Formula	Symmetry	Case	Method	Remark	Result	measured
(100) NbSi4Ti surface	C2/m, no. 12	film thickness 13.6 Å	GGA-PBEsol	-	E_vac − E_F 4.38 eV	-
SnTiZr	-	(001) thin film, ca. 8 Å thick, in the ordered crystal's own setting, outermost Sn sites occupied by Ga	WC	-	net magnetic moment μ 0.36 μ_B/atom	-
(001) FePt2 surface	I4/mmm, no. 139	film thickness 11.3 Å	r²SCAN	-	surface energy 1.59 J/m2	-
(100) Hf2NiSi2 surface	P4/mbm, no. 127	film thickness 6.1 Å	HISS	doubtful: the gap is so narrow that the bands may be crossed or inverted	calculated E_g 0.14 eV	-
CdP2Rb4	R-3m, no. 166	substitutional Ge impurity at the P site (Ge_P), substitution level 1/8	MACE-MPA-0 (machine-learned potential)	-	energy of substitution 1.08 eV	-
(10-10) CaGeZn surface	P-62m, no. 189	film thickness 11.9 Å	SevenNet-l3i5 (machine-learned potential)	-	surface energy 0.77 J/m2	-
Zr4C3P	R-3m	neutral Zr vacancy (3-fold site), 32-atom cell, from the pure elements	vdW-DF3-opt1	doubtful: it includes the strain energy of another functional's geometry	E_form 6.77 eV	-
(11-20) BaCdOS surface	P63mc, no. 186	film thickness 10.4 Å	HSE	-	CBM depth below vacuum 2.09 eV	-
GdCoPbSi2	Fmm2	-	PBEsol+SOC	-	net magnetic moment μ 1.36 μ_B/atom	-
ZrTa2Al4	I4/mmm	(101) surface, 8.4 Å film	DFT-LDA	doubtful: it includes the strain energy of another functional's geometry	surface energy 2.16 J/m2	-
Ca2Ni6CuAg3	Imm2	-	PET-OMat-S (machine-learned potential)	-	average volume per atom 15.8 Å³ per atom	-
In2AlF6	C2/m	O substituting for F (2-fold site), 8.33% O	WC	doubtful: the average over energy may be far from the value at the Fermi level itself, and can even change the other way	average DOS within approximately ±0.4 eV of the Fermi level 0.148 states/eV per atom	-
I5Li2Rb3	Immm, no. 71	substitutional Se impurity at the I site (Se_I) (4-fold site), substitution level 1/25	HSE	-	length of lattice vector a 4.588 angstrom; b-axis length 6.302 angstrom; cell parameter along the c axis 27.10 angstrom; average distance from the dopant site to its 4 nearest neighbors 2.667 angstrom; per-atom volume change ΔV/V_0 -0.187 %	-
EuKS4Si	P21/m, no. 11	neutral S vacancy (V_S) (site 1 of 3), 28-atom supercell, referenced to the pure elements	PET-OMat-S (machine-learned potential)	-	E_form 0.51 eV	-
(111) antifluorite K2Po surface	-	film thickness 9.6 Å	r²SCAN	-	calculated min. direct gap 2.180 eV	-
NSnZr3	Cmcm, no. 63	substitutional Al impurity at the Sn site (Al_Sn), substitution level 1/6	GGA-PBEsol	-	average DOS within approximately ±0.4 eV of the Fermi level 0.511 states/eV per atom	-
Ca2LaN4Ta	Pmn21, no. 31	neutral Ca on the Ta site (Ca_Ta), periodic cell with 32 atoms	GGA-PBEsol	-	net spin magnetization integrated over the cell 2.967 μ_B; max. atomic spin moment m_s 0.405 μ_B	-
(001) AuBiO2 surface	P21/m, no. 11	film thickness 11.8 Å	HSE	-	CBM depth below vacuum 2.86 eV	-
tetragonal O3SrTi	-	substitutional Ba impurity at the Ti site (Ba_Ti), substitution level 1/8	MACE-MPA-0 (machine-learned potential)	-	energy of substitution 9.31 eV	-
(110) BaCoO5Ru surface	C2/c, no. 15	film thickness 10.4 Å	r²SCAN	doubtful	net magnetic moment μ 0.13 μ_B/atom	-
Al2Ta	Pnma, no. 62	substitutional Ti impurity at the Ta site (Ti_Ta), substitution level 1/8	HSE	-	average DOS within approximately ±0.4 eV of the Fermi level 0.308 states/eV per atom	-
CuLa2Si2Zn	P-6m2, no. 187	neutral Si vacancy (V_Si) (next to 3 Zn), 24-atom supercell, referenced to the pure elements	r²SCAN+SOC	-	E_form 2.49 eV	-
LaO3Sc	R-3, no. 148	-	HSE	-	calculated density 5.380 g/cm³; average nearest-neighbour interatomic distance 2.149 angstrom; length of lattice vector a 5.681 angstrom; cell parameter along the c axis 15.36 angstrom; mean separation ⟨d⟩ between scandium and its 6 closest neighbors 2.140 angstrom	LaO3Sc (perovskite, Pnma): density 5.786 g/cm³ (from unit-cell volume)
Zn3Se2Te	Cc	(010) surface, 18.4 Å film	HSE12	-	calculated E_g 2.74 eV	-